{"formula": "WMoN₂", "sg": "#156", "xc": "r²SCAN", "volume [Å³/atom]": 10.1}
{"formula": "MnFe3PdNi3", "sg": "P4mm", "xc": "GGA-PBE", "volume [Å³/atom]": 12.2}